Simulation summary

Compound, Case, Method, Remark, Result
H interstitial in the interfacial region of Al₂O₃ on In-terminated (001) InAs, "2.0 Å into the InAs from interface 2, the lower cation-terminated (001) face of InAs against Al2O3, bonded to 1 As at charge +1, bonded to 1 In at charge -1, Fermi level at the VBM of InAs, against H2 molecules", r2SCAN, one site in one model; not checked against measurements, defect formation energy in charge state 0 1.05 eV; defect formation energy in charge state -1 1.52 eV
atomic Al adsorbed on Al/Cu-terminated η2-CuAl(001) (axes b < c < a), -, RPBE//rev-vdW-DF2, the same calculation in rev-vdW-DF2 missed its lab check, formation energy relative to Al(s) 0.23 eV
Al(C₂H₅)₃F on aluminum-terminated D0₂₃-structured ZrAl₃(110), -, rev-vdW-DF2, this method missed its lab check, "formation energy relative to Al(s), CH₄(g), HF(g) and H₂(g) 1.18 eV"
O vacancy near the interface of HfO₂/SiO₂ on the Si(001) substrate, "3.6 Å into the amorphous HfO2 from interface 3, the second interface of SiO2 with HfO2, at a site bonded to 3 Hf, Fermi level at the VBM of Si, against O2 molecules", r2SCAN, one site in one model; not converged with the cell's size; a lower structure may be missing; not checked against measurements, defect formation energy in charge state +2 5.93 eV
interstitial F in amorphous InGaZnO4 (cooled at 270 K/ps), "at a site where it rests at charge -1 as a fluoride ion, with F bonded to Ga at 1.97 Å, In at 2.18 Å, Fermi level at the conduction band minimum, against ½F2", HSE06, a learned potential made the glass; not checked against measurements; one site in one model, formation energy in charge state -1 -3.29 eV
cyclo[CH2CH2CH2CHCHCH] adsorbed on Al/Ru-terminated RuAl(110), -, rev-vdW-DF2, this method missed its lab check, formation energy relative to CH₄(g) and H₂(g) 4.15 eV
Cu(P(CH3)3)Cp adsorbed on Al-terminated θ-CuAl2(001) precovered with 6.0 C2H5 per nm², 1.83 nm² cell, optB88-vdW//rev-vdW-DF2, the same calculation in rev-vdW-DF2 missed its lab check on clean surfaces; the search may have missed a lower arrangement of the layer, formation energy (against Cu(P(CH3)3)Cp(g)) -0.79 eV
RuCl adsorbed on Ru/Si-terminated CsCl-type RuSi(110) precovered with 14.4 Si per nm², 0.97 nm² cell, RPBE//rev-vdW-DF2, the same calculation in rev-vdW-DF2 missed its lab check on clean surfaces; an adsorbed state may be short-lived, "reaction energy of formation from solid ruthenium, gaseous HCl and gaseous H₂ -1.07 eV; weakening of adsorption relative to the clean surface (positive if weaker) -1.44 eV"
Ga vacancy near the interface between HfO₂ and GaN(0001), "4.2 Å into the GaN from interface 2, the N face, (000-1), of GaN against HfO2, at a site bonded to 4 N, Fermi level at the VBM of GaN, against α-Ga", HISS, one site in one model; a hybrid's energy for a metal is a doubtful reference; not checked against measurements, defect formation energy in charge state 0 8.08 eV; defect formation energy in charge state -1 9.68 eV; defect formation energy in charge state -2 11.75 eV; defect formation energy in charge state -3 14.25 eV
interstitial H near the interface of SiO2 on relaxed Si0.5Ge0.5(001), "8.6 Å into the Si0.5Ge0.5 from interface 1, bonded to 2 Si at charge +1, bonded to 1 Si at charge -1, Fermi level at the VBM of Si0.5Ge0.5, against H2 molecules", r2SCAN, one site in one model; not checked against measurements, defect formation energy in charge state +1 1.26 eV; defect formation energy in charge state 0 1.65 eV; defect formation energy in charge state -1 1.62 eV
vacant O site near the interface of amorphous Al₂O₃ on bixbyite-phase In₂O₃(001), "3.0 Å into the amorphous Al2O3 from interface 1, at a site bonded to 3 Al, Fermi level at the VBM of bixbyite In2O3, against O2 molecules", HISS, one site in one model; not converged with the cell's size; a lower structure may be missing; not checked against measurements, defect formation energy in charge state +2 -2.87 eV
COOH on PF₃/Mo(110) at a precoverage of 3.6 PF₃/nm², 1.12 nm² cell, rev-vdW-DF2, this method missed its lab check on clean surfaces, "ΔE_f (vs. H₂O(g), CH₄(g), H₂(g)) 0.38 eV; weakening of adsorption relative to the clean surface (positive if weaker) -0.18 eV"